Calculated properties

* V<sub>2</sub>O<sub>3</sub>F (Cmcm): r2SCAN+U (remark: without LO-TO splitting) highest zone-center phonon 821 cm-1
* Bi2O3 (P63mc): r2SCAN (remark: has imaginary modes; without LO-TO splitting) highest zone-center phonon 547 cm-1